Task: estimate the r²SCAN+rVV10 with HSE06 band edges result for the hexagonal Ta2GaC(0001)/hexagonal AlN(0001)A interface (remark: this method failed a lab check: a barrier's change between two metals on one substrate).
Answer: electron barrier 2.41 eV and hole barrier 3.23 eV

Q: What does r²SCAN+rVV10 with HSE06 band edges give for P-3m1 ZrTe2(0001) on R-3c Al2O3(01-12), fit 2 (remark: this method failed a lab check: a barrier's change between two metals on one substrate)?
A: The electron barrier is 5.17 eV and the hole barrier is 3.03 eV.

Task: estimate the r²SCAN+rVV10 with HSE06 band edges result for P-3m1 SiTe2(0001) on P63/mmc BN(0001) (remark: this method failed a lab check: a barrier's change between two metals on one substrate).
Answer: electron barrier 3.79 eV and hole barrier 1.72 eV

Task: estimate the r²SCAN+rVV10 with HSE06 band edges result for 1L MoSSe (S side down) contacted by Tl(10-10) (remark: this method failed a lab check: a barrier's change between two contacts, against spectra).
Answer: electron barrier 0.187 eV and hole barrier 1.76 eV

Task: estimate the r²SCAN+rVV10 with HSE06 band edges result for bixbyite-structured Sc2O3(110) covered by Ta(110).
Answer: electron barrier 1.53 eV

Q: What does r²SCAN+rVV10 with HSE06 band edges give for the cubic HoTe(100)/rock-salt MgO(100) interface (remark: this method failed a lab check: a barrier's change between two metals on one substrate; 4f levels left out)?
A: The electron barrier is 3.89 eV and the hole barrier is 2.80 eV.

Task: estimate the r²SCAN with HSE06 band edges result for HfC on a ZnTe(001) substrate (remark: this method failed a lab check: a barrier's change between two contacts on one III–V crystal; this method failed a lab check: a barrier's change between two nitrides or other such compounds on Si or Ge).
Answer: electron barrier 0.755 eV and hole barrier 1.20 eV

Q: What does r²SCAN+rVV10 with HSE06 band edges give for 1L Sb2Te3 contacted by ZrSiSe (remark: this method failed a lab check: a barrier's change between two contacts, against spectra)?
A: The electron barrier is 0.322 eV and the hole barrier is 0.412 eV.

Task: estimate the r²SCAN+rVV10 with HSE06 band edges result for the cubic Ir(111)/rhombohedral Al2O3(0001) interface (remark: this method failed a lab check: a barrier's change between two metals on one substrate).
Answer: electron barrier 4.40 eV and hole barrier 3.80 eV

Q: What does r²SCAN+rVV10 with HSE06 band edges give for the hexagonal NbN(10-10)/cubic CaS(100) interface (remark: this method failed a lab check: a barrier's change between two metals on one substrate)?
A: The electron barrier is 3.01 eV and the hole barrier is 0.387 eV.

Q: What does r²SCAN+rVV10 with HSE06 band edges give for the hexagonal Pt2Ge(10-10)/cubic ZnS(110) interface (remark: this method failed a lab check: a barrier's change between two metals on one substrate)?
A: The electron barrier is 1.81 eV and the hole barrier is 1.60 eV.

Q: What does r²SCAN+rVV10 with HSE06 band edges give for the MAX-phase V2GaC(0001)/hexagonal Si3N4(10-10) interface (remark: this method failed a lab check: a barrier's change between two metals on one substrate)?
A: The electron barrier is 3.07 eV and the hole barrier is 2.72 eV.

Q: What does r²SCAN+rVV10 with HSE06 band edges give for Pm-3n W(110) on Pm-3m BaSnO3(110) (remark: this method failed a lab check: a barrier's change between two metals on one substrate)?
A: The electron barrier is -0.527 eV and the hole barrier is 3.11 eV.

Q: What does r²SCAN+rVV10 with HSE06 band edges give for monolayer MoSSe (S side down) on Mg(0001) (remark: this method failed a lab check: a barrier's change between two contacts, against spectra)?
A: The electron barrier is 0.275 eV and the hole barrier is 1.67 eV.

Task: estimate the r²SCAN+rVV10 with HSE06 band edges result for Pm-3m PrCd(110) on P63mc AlN(11-20) (remark: this method failed a lab check: a barrier's change between two metals on one substrate; 4f levels left out).
Answer: electron barrier 2.59 eV and hole barrier 3.06 eV

Q: What does r²SCAN+rVV10 with HSE06 band edges give for the orthorhombic NiGe(001)/cubic ZrO2(110) interface (remark: this method failed a lab check: a barrier's change between two metals on one substrate)?
A: The electron barrier is 1.16 eV and the hole barrier is 3.84 eV.